Calculated properties

Crystal	Space group	Method	Enthalpy of formation [eV per atom]
intermetallic CaIn$_{7}$Ga	Fmm2	DFT-r2SCAN	-0.15